Task: estimate the r2SCAN result for Li3IrO3 (space group #71).
Answer: net moment 0.00 μB/atom

Task: estimate the r2SCAN result for Hf6V2Ge (space group #164).
Answer: net moment 0.00 μB/atom

Task: estimate the r2SCANh result for Ba5TeS4 (space group #166).
Answer: net moment 0.00 μB/atom

Task: estimate the r2SCAN+rVV10 result for CuSeS (space group #31).
Answer: net moment 0.00 μB/atom

Task: estimate the r2SCAN+U result for Co9Au6O20 (space group R-3m).
Answer: net moment 0.49 μB/atom

Task: estimate the r2SCAN+rVV10 result for CuRu2OI6 (space group #2).
Answer: net moment 0.02 μB/atom

Task: estimate the r2SCAN result for Ti3RuGa2Ge3 (space group #113) (remark: the magnetic order is undecided).
Answer: net moment 0.08 μB/atom

Task: estimate the r2SCAN+U result for FeAlVO5 (space group #15).
Answer: net moment 0.50 μB/atom

Task: estimate the r2SCAN result for LiSc2TaO6 (space group #31).
Answer: net moment 0.00 μB/atom

Q: What does r2SCAN+U give for CrTc2O2F7 (space group #5)?
A: The net moment is 0.00 μB/atom.

Q: What does r2SCAN+D4 give for paraguanajuatite (Bi2Se3)?
A: The net moment is 0.00 μB/atom.

Task: estimate the r2SCAN+rVV10 result for Pt2ZnIn (space group #139).
Answer: net moment 0.00 μB/atom

Q: What does r2SCAN+U give for ilmenite-type NiMnO3 (space group #148)?
A: The net moment is 0.20 μB/atom.
In the lab, NiMnO3 (R-3) shows a saturation moment per atom of 0.152 μB (0 K).

Task: estimate the r2SCAN result for Mn3InAl5 (space group #129).
Answer: net moment 0.42 μB/atom

Q: What does r2SCAN+U+rVV10 give for WOCl3 (space group #113) (remark: the magnetic order is undecided)?
A: The net moment is 0.00 μB/atom.

Task: estimate the r2SCAN+rVV10 result for PdScTe3 (space group #148).
Answer: net moment 0.00 μB/atom